Calculated properties

* Cl2Kr (P4_2/mnm): DD-r²SCANH theoretical band gap 7.71 eV
* CsGe2KPd (P-6m2), ε_biax = +1% in the (10-10) plane: PBEsol cell volume per atom 41.6 Å³ per atom
* Al3Ca2Mg (R-3m): r²SCAN+D3(BJ)-ATM cell volume per atom 22.3 Å³ per atom
* Mo2Si2TiZr (I4mm), constrained to the TiZrTa2Si2 lattice: PBEsol electronic DOS in a window of about ±0.2 eV centered on the Fermi energy 0.635 states/eV per atom